ordered FeNi5As0.5P0.5 [I4/mmm] / PET-OMat-S (machine-learned potential) / volume per atom 11.8 Å³/atom
Fr6Rb2Cu5Ag3 [Fmmm] / HSE06 / volume per atom 45.1 Å³/atom